DFT results

According to r²SCAN, an O atom (bonded to 2 Ga and 2 Zn; 3.49 Å from the defect) at an O vacancy (charge +2; the missing O was bonded to 1 Ga and 2 Zn; nearest metals Zn at 2.6 Å, Zn at 2.8 Å, Zn at 2.9 Å, Ga at 2.9 Å and Ga at 3.5 Å) in amorphous InGaZnO4 (remark: not checked against measurements; a learned potential made the glass; without the cell's charged background, about 0.2 eV higher per unit of positive charge; with the core hole its sign may differ) has an initial-state O 1s core-level binding energy shift relative to the O average in the defect-free film of 0.93 eV and an initial-state chemical shift of the O 1s XPS binding energy from the same atom's defect-free value of 0.32 eV.
According to r²SCAN, an O atom (neighbours Ga at 1.88 Å (which has 3 O), Ga at 1.96 Å (4 O), In at 2.24 Å (6 O), In at 2.43 Å (6 O); 2.19 Å from the defect) at an O vacancy holding one H (charge +1; as H on metal; the missing O was bonded to 2 Ga and 1 Zn; nearest metals Ga at 1.7 Å, Zn at 1.9 Å, Ga at 2.1 Å, Ga at 2.9 Å and In at 3.5 Å) in amorphous indium gallium zinc oxide with an atomic ratio of In:Ga:Zn = 1:3:2 (remark: not checked against measurements; a learned potential made the glass; without the cell's charged background, about 0.2 eV higher per unit of positive charge; with the core hole its sign may differ) has an initial-state O 1s core-level binding energy shift relative to the O average in the defect-free film of 0.66 eV and an initial-state chemical shift of the O 1s XPS binding energy from the same atom's defect-free value of 0.47 eV.
According to r²SCAN, an O atom (bonded to 2 In, 1 Ga and 1 Zn; 3.99 Å from the defect) at interstitial H (charge +1; as a hydroxyl; nearest metals Zn at 2.5 Å, In at 2.6 Å, Ga at 2.6 Å, In at 3.3 Å and Ga at 3.4 Å) in amorphous indium gallium zinc oxide with an atomic ratio of In:Ga:Zn = 4:2:3 (remark: not checked against measurements; a learned potential made the glass; includes a lasting rearrangement of the glass; without the cell's charged background, about 0.2 eV higher per unit of positive charge; with the core hole its sign may differ) has an initial-state O 1s core-level binding energy shift relative to the O average in the defect-free film of 0.10 eV and an initial-state chemical shift of the O 1s XPS binding energy from the same atom's defect-free value of -0.04 eV.
At the r²SCAN level, an O atom (bonded to 2 In and 2 Ga; 2.52 Å from the defect) at interstitial H (charge -1; as H on metal; nearest metals In at 1.9 Å, In at 2.0 Å, Ga at 3.2 Å, Ga at 3.3 Å and In at 3.3 Å) in amorphous indium gallium zinc oxide with an atomic ratio of In:Ga:Zn = 2:1:1 (remark: not checked against measurements; a learned potential made the glass; usually not the lowest form at this charge; without the cell's charged background, about 0.2 eV higher per unit of positive charge; with the core hole its sign may differ) shows an initial-state O 1s core-level binding energy shift relative to the O average in the defect-free film of 0.04 eV and an initial-state chemical shift of the O 1s XPS binding energy from the same atom's defect-free value of -0.24 eV.
According to r²SCAN, an O atom (bonded to 1 In and 3 Zn; 3.04 Å from the defect) at an O vacancy (charge +2; the missing O was bonded to 2 In and 2 Zn; nearest metals Zn at 2.0 Å, Zn at 2.4 Å, In at 2.4 Å, In at 2.7 Å and Zn at 3.0 Å) in amorphous In-Ga-Zn oxide (In:Ga:Zn = 5:1:6) (remark: not checked against measurements; a learned potential made the glass; without the cell's charged background, about 0.2 eV higher per unit of positive charge; with the core hole its sign may differ) has an initial-state O 1s core-level binding energy shift relative to the O average in the defect-free film of 0.23 eV and an initial-state chemical shift of the O 1s XPS binding energy from the same atom's defect-free value of -0.19 eV.
At the r²SCAN level, an O atom (bonded to 1 Ga and 3 Zn; 2.91 Å from the defect) at an O vacancy holding one H (charge +1; as H on metal; the missing O was bonded to 2 Ga and 1 Zn; nearest metals Ga at 1.7 Å, Zn at 1.8 Å, Ga at 3.0 Å, Zn at 3.5 Å and Zn at 3.5 Å) in amorphous Ga-Zn-O with Ga:Zn = 1:5 (remark: not checked against measurements; a learned potential made the glass; includes a lasting rearrangement of the glass; without the cell's charged background, about 0.2 eV higher per unit of positive charge; with the core hole its sign may differ) shows an initial-state O 1s core-level binding energy shift relative to the O average in the defect-free film of 0.36 eV and an initial-state chemical shift of the O 1s XPS binding energy from the same atom's defect-free value of -0.12 eV.
According to r²SCAN, an O atom (bonded to 2 In and 2 Zn; 2.62 Å from the defect) at an O vacancy (charge +2; the missing O was bonded to 1 In and 4 Zn; nearest metals Zn at 2.0 Å, Zn at 2.0 Å, In at 2.3 Å, Zn at 2.8 Å and Zn at 2.9 Å) in amorphous In-Zn-O with In:Zn = 1:3 (remark: not checked against measurements; a learned potential made the glass; without the cell's charged background, about 0.2 eV higher per unit of positive charge; with the core hole its sign may differ) has an initial-state O 1s core-level binding energy shift relative to the O average in the defect-free film of 0.27 eV and an initial-state chemical shift of the O 1s XPS binding energy from the same atom's defect-free value of 0.47 eV.
At the r²SCAN level, an O atom (bonded to 4 In; 2.82 Å from the defect) at an O vacancy (charge +2; the missing O was bonded to 3 In and 1 Ga; nearest metals In at 2.2 Å, Ga at 2.2 Å, In at 2.4 Å, In at 2.7 Å and Zn at 3.0 Å) in amorphous indium gallium zinc oxide with an atomic ratio of In:Ga:Zn = 4:1:1 (remark: not checked against measurements; a learned potential made the glass; includes a lasting rearrangement of the glass; without the cell's charged background, about 0.2 eV higher per unit of positive charge; with the core hole its sign may differ) shows an initial-state O 1s core-level binding energy shift relative to the O average in the defect-free film of 0.45 eV and an initial-state chemical shift of the O 1s XPS binding energy from the same atom's defect-free value of 0.42 eV.
At the r²SCAN level, an O atom (bonded to 3 Ga; 3.30 Å from the defect) at an O vacancy (charge 0; the missing O was bonded to 1 In and 2 Ga; nearest metals Ga at 1.3 Å, Ga at 1.7 Å, In at 2.5 Å, Ga at 3.1 Å and Ga at 3.4 Å) in amorphous indium gallium zinc oxide with an atomic ratio of In:Ga:Zn = 1:4:1 (remark: not checked against measurements; a learned potential made the glass; with the core hole its sign may differ) shows an initial-state O 1s core-level binding energy shift relative to the O average in the defect-free film of -0.76 eV and an initial-state chemical shift of the O 1s XPS binding energy from the same atom's defect-free value of 0.01 eV.
At the r²SCAN level, an O atom (bonded to 3 Ga; 2.94 Å from the defect) at an O vacancy holding one H (charge -1; as H on metal; the missing O was bonded to 3 Ga; nearest metals Ga at 1.4 Å, Zn at 2.0 Å, Ga at 2.3 Å, Zn at 3.0 Å and Ga at 3.2 Å) in amorphous indium gallium zinc oxide with an atomic ratio of In:Ga:Zn = 1:2:1 (remark: not checked against measurements; a learned potential made the glass; metals trap two of the electrons, and in HSE06 such forms are almost never as stable as charge +1; without the cell's charged background, about 0.2 eV higher per unit of positive charge; with the core hole its sign may differ) shows an initial-state O 1s core-level binding energy shift relative to the O average in the defect-free film of 0.28 eV and an initial-state chemical shift of the O 1s XPS binding energy from the same atom's defect-free value of 0.31 eV.
According to r²SCAN, an O atom (bonded to 2 Ga and 1 Zn; 2.65 Å from the defect) at interstitial H (charge -1; as a hydroxyl; nearest metals Ga at 2.5 Å, Zn at 2.6 Å, Zn at 2.6 Å, In at 2.6 Å and Zn at 2.7 Å) in amorphous indium gallium zinc oxide with an atomic ratio of In:Ga:Zn = 1:1:4 (remark: not checked against measurements; a learned potential made the glass; it may ionize in a larger cell; metals trap two of the electrons, and in HSE06 such forms are almost never as stable as charge +1; without the cell's charged background, about 0.2 eV higher per unit of positive charge; with the core hole its sign may differ) has an initial-state O 1s core-level binding energy shift relative to the O average in the defect-free film of 0.15 eV and an initial-state chemical shift of the O 1s XPS binding energy from the same atom's defect-free value of -0.38 eV.
At the r²SCAN level, an O atom (bonded to 3 In; 3.99 Å from the defect) at interstitial H (charge -1; as a hydroxyl; nearest metals In at 2.3 Å, Zn at 2.3 Å, In at 2.4 Å, In at 2.5 Å and In at 2.9 Å) in amorphous In-Zn oxide (In:Zn = 2:1) (remark: not checked against measurements; a learned potential made the glass; it may ionize in a larger cell; metals trap two of the electrons, and in HSE06 such forms are almost never as stable as charge +1; includes a lasting rearrangement of the glass; without the cell's charged background, about 0.2 eV higher per unit of positive charge; with the core hole its sign may differ) shows an initial-state O 1s core-level binding energy shift relative to the O average in the defect-free film of -0.17 eV and an initial-state chemical shift of the O 1s XPS binding energy from the same atom's defect-free value of 0.02 eV.
According to r²SCAN, an O atom (bonded to 2 In and 1 Ga; 3.04 Å from the defect) at an O vacancy (charge 0; the missing O was bonded to 2 In and 1 Ga; nearest metals In at 1.7 Å, In at 1.7 Å, Ga at 2.6 Å, Ga at 3.1 Å and Ga at 3.3 Å) in amorphous In-Ga-O with In:Ga = 2:1 (remark: not checked against measurements; a learned potential made the glass; it may ionize in a larger cell; with the core hole its sign may differ) has an initial-state O 1s core-level binding energy shift relative to the O average in the defect-free film of -0.33 eV and an initial-state chemical shift of the O 1s XPS binding energy from the same atom's defect-free value of 0.04 eV.
At the r²SCAN level, an O atom (bonded to 1 In and 3 Zn; 3.55 Å from the defect) at an O vacancy holding two H (charge +2; as one H on metal and a hydroxyl; the missing O was bonded to 1 In and 3 Zn; nearest metals Zn at 1.9 Å, Zn at 2.2 Å, In at 2.3 Å, Zn at 2.8 Å and Zn at 3.1 Å) in amorphous In-Zn-O with In:Zn = 1:5 (remark: not checked against measurements; a learned potential made the glass; without the cell's charged background, about 0.2 eV higher per unit of positive charge; with the core hole its sign may differ) shows an initial-state O 1s core-level binding energy shift relative to the O average in the defect-free film of 0.61 eV and an initial-state chemical shift of the O 1s XPS binding energy from the same atom's defect-free value of 0.06 eV.
At the r²SCAN level, an O atom (bonded to 2 In, 1 Ga and 1 Zn; 3.38 Å from the defect) at interstitial H (charge -1; as H on metal; nearest metals Ga at 1.6 Å, In at 2.7 Å, Zn at 2.8 Å, In at 3.1 Å and Ga at 3.5 Å) in amorphous In-Ga-Zn oxide (In:Ga:Zn = 2:2:1) (remark: not checked against measurements; a learned potential made the glass; usually not the lowest form at this charge; includes a lasting rearrangement of the glass; without the cell's charged background, about 0.2 eV higher per unit of positive charge; with the core hole its sign may differ) shows an initial-state O 1s core-level binding energy shift relative to the O average in the defect-free film of 0.51 eV and an initial-state chemical shift of the O 1s XPS binding energy from the same atom's defect-free value of -0.03 eV.
According to r²SCAN, an O atom (bonded to 1 In and 3 Zn; 2.67 Å from the defect) at an O vacancy holding one H (charge +1; as H on metal; the missing O was bonded to 2 In and 2 Zn; nearest metals In at 1.9 Å, Zn at 1.9 Å, In at 2.4 Å, Zn at 2.4 Å and Zn at 3.7 Å) in amorphous In-Ga-Zn oxide (In:Ga:Zn = 2:1:3) (remark: not checked against measurements; a learned potential made the glass; without the cell's charged background, about 0.2 eV higher per unit of positive charge; with the core hole its sign may differ) has an initial-state O 1s core-level binding energy shift relative to the O average in the defect-free film of 0.48 eV and an initial-state chemical shift of the O 1s XPS binding energy from the same atom's defect-free value of 0.34 eV.
According to r²SCAN, an O atom (of a hydroxyl; neighbours Ga at 1.89 Å (which has 4 O), In at 2.13 Å (5 O); H at 0.977 Å; 0.98 Å from the defect) at interstitial H (charge -1; as a hydroxyl; nearest metals Ga at 2.4 Å, In at 2.6 Å, In at 2.7 Å, Zn at 3.3 Å and In at 3.6 Å) in amorphous indium gallium zinc oxide with an atomic ratio of In:Ga:Zn = 3:1:2 (remark: not checked against measurements; a learned potential made the glass; it may ionize in a larger cell; metals trap two of the electrons, and in HSE06 such forms are almost never as stable as charge +1; without the cell's charged background, about 0.2 eV higher per unit of positive charge; with the core hole its sign may differ) has an initial-state O 1s core-level binding energy shift relative to the O average in the defect-free film of 1.06 eV and an initial-state chemical shift of the O 1s XPS binding energy from the same atom's defect-free value of 0.98 eV.
According to r²SCAN, an O atom (bonded to 4 In; 3.49 Å from the defect) at an O vacancy (charge 0; the missing O was bonded to 3 In and 1 Ga; nearest metals Ga at 1.6 Å, In at 1.9 Å, In at 2.4 Å, In at 2.5 Å and In at 3.7 Å) in amorphous In-Ga-O with In:Ga = 3:1 (remark: not checked against measurements; a learned potential made the glass; with the core hole its sign may differ) has an initial-state O 1s core-level binding energy shift relative to the O average in the defect-free film of -0.07 eV and an initial-state chemical shift of the O 1s XPS binding energy from the same atom's defect-free value of -0.04 eV.
According to r²SCAN, an O atom (bonded to 4 Zn; 3.46 Å from the defect) at an O vacancy (charge 0; the missing O was bonded to 1 Ga and 3 Zn; nearest metals Zn at 1.5 Å, Ga at 1.7 Å, Zn at 1.8 Å, Zn at 2.5 Å and Ga at 3.3 Å) in amorphous Ga-Zn-O with Ga:Zn = 1:1 (remark: not checked against measurements; a learned potential made the glass; with the core hole its sign may differ) has an initial-state O 1s core-level binding energy shift relative to the O average in the defect-free film of -0.28 eV and an initial-state chemical shift of the O 1s XPS binding energy from the same atom's defect-free value of -0.06 eV.
According to r²SCAN, an O atom (bonded to 3 In; 2.86 Å from the defect) at an O vacancy holding one H (charge +1; as H on metal; the missing O was bonded to 3 In; nearest metals In at 2.1 Å, In at 2.2 Å, In at 2.3 Å, In at 3.5 Å and In at 3.8 Å) in amorphous In-Ga-Zn oxide (In:Ga:Zn = 10:1:1) (remark: not checked against measurements; a learned potential made the glass; without the cell's charged background, about 0.2 eV higher per unit of positive charge; with the core hole its sign may differ) has an initial-state O 1s core-level binding energy shift relative to the O average in the defect-free film of -0.46 eV and an initial-state chemical shift of the O 1s XPS binding energy from the same atom's defect-free value of 0.39 eV.
According to r²SCAN, an O atom (neighbours Ga at 1.88 Å (which has 5 O), Ga at 2.02 Å (5 O), In at 2.20 Å (6 O), In at 2.23 Å (5 O)) in amorphous In-Ga-O with In:Ga = 1:1 (defect-free, quenched sample 2) (remark: not checked against measurements; a learned potential made the glass) has an initial-state O 1s core-level binding energy shift relative to the O average in the defect-free film of 0.17 eV.
At the r²SCAN level, an O atom (bonded to 4 In; to 3 In without the defect; 3.66 Å from the defect) at an O vacancy holding one H (charge -1; as H on metal; the missing O was bonded to 3 In; nearest metals In at 2.1 Å, In at 2.4 Å, In at 2.5 Å, In at 3.2 Å and In at 3.6 Å) in amorphous In2O3 (remark: not checked against measurements; a learned potential made the glass; it may ionize in a larger cell; metals trap two of the electrons, and in HSE06 such forms are almost never as stable as charge +1; includes a lasting rearrangement of the glass; without the cell's charged background, about 0.2 eV higher per unit of positive charge; with the core hole its sign may differ) shows an initial-state O 1s core-level binding energy shift relative to the O average in the defect-free film of 0.30 eV and an initial-state chemical shift of the O 1s XPS binding energy from the same atom's defect-free value of 0.31 eV.
According to r²SCAN, an O atom (bonded to 2 Ga and 1 Zn; 3.29 Å from the defect) at interstitial H (charge +1; as a hydroxyl; nearest metals Ga at 2.4 Å, Zn at 2.6 Å, Zn at 2.7 Å, Zn at 2.8 Å and Ga at 3.2 Å) in amorphous indium gallium zinc oxide with an atomic ratio of In:Ga:Zn = 1:3:6 (remark: not checked against measurements; a learned potential made the glass; without the cell's charged background, about 0.2 eV higher per unit of positive charge; with the core hole its sign may differ) has an initial-state O 1s core-level binding energy shift relative to the O average in the defect-free film of 0.25 eV and an initial-state chemical shift of the O 1s XPS binding energy from the same atom's defect-free value of 0.09 eV.
According to r²SCAN, an O atom (bonded to 1 In and 3 Ga; to 3 Ga without the defect; 2.46 Å from the defect) at interstitial H (charge -1; as H on metal; nearest metals Ga at 1.8 Å, In at 2.0 Å, Ga at 2.8 Å, Ga at 3.0 Å and Ga at 3.2 Å) in amorphous indium gallium zinc oxide with an atomic ratio of In:Ga:Zn = 2:3:1 (remark: not checked against measurements; a learned potential made the glass; usually not the lowest form at this charge; without the cell's charged background, about 0.2 eV higher per unit of positive charge; with the core hole its sign may differ) has an initial-state O 1s core-level binding energy shift relative to the O average in the defect-free film of 0.10 eV and an initial-state chemical shift of the O 1s XPS binding energy from the same atom's defect-free value of -0.30 eV.